Calculations on a W$_3$Cr/a-HfO$_2$ stack with r2SCAN with HSE06 band edges (remark: a learned potential made the glass; doubtful) yield a p-type Schottky barrier height of 4.039 eV.
With r2SCAN with hybrid band edges, we obtain for an a-Ga$_{0.8}$Si$_{0.2}$O$_{1.16}$N$_{0.29}$ gate dielectric on GaN (remark: a learned potential made the glass) a valence band offset (barrier for holes) of 0.377 eV.
Calculations on a Pt$_3$Ti/a-HfO$_2$ stack with r2SCAN with HSE06 band edges (remark: a learned potential made the glass; doubtful) yield a p-type Schottky barrier height of 3.285 eV.
Calculations on crystalline Nb3HfC4 on amorphous Al2O3 with 2 O/nm² between them with r2SCAN with HSE06 band edges (remark: a learned potential made the glass; doubtful) yield a p-type Schottky barrier height of 3.03 eV.
Calculations on a Cd$_3$Pd/a-ZrO$_2$ stack with r2SCAN with HSE06 band edges (remark: a learned potential made the glass; doubtful) yield a p-type Schottky barrier height of 3.935 eV.
Calculations on an AgCa/a-Al$_2$O$_3$ stack with r2SCAN with HSE06 band edges (remark: a learned potential made the glass; doubtful) yield a p-type Schottky barrier height of 5.003 eV.
Calculations on a crystalline Mo$_3$Zn/a-ZrO$_2$ stack, with 4.5 interfacial O atoms per nm² with r2SCAN with HSE06 band edges (remark: a learned potential made the glass; doubtful) yield a p-type Schottky barrier height of 3.574 eV.
With r2SCAN+rVV10 with HSE06 band edges, we obtain for monolayer Bi2Se3 on Al(100) (remark: this method failed a lab check: a barrier's change between two contacts, against spectra) a p-type Schottky barrier height of 1.738 eV.